Computed values

monoclinic cesium cerium praseodymium selenide Cs₂CePr₂Se₆ [C2/m, monoclinic] by r2SCAN+rVV10 shifted to the HSE06 gap -> index of refraction at 589 nm for light polarized perpendicular to the ab-plane 2.28, RI at 589 nm (along a) 2.69, RI at 589 nm (along b) 2.71
monoclinic dysprosium bromide [C2/m, monoclinic] by r2SCAN+rVV10 shifted to the HSE06 gap -> index of refraction at 589 nm for light polarized perpendicular to the ab-plane 1.89, RI at 589 nm (along a) 1.92, RI at 589 nm (along b) 1.92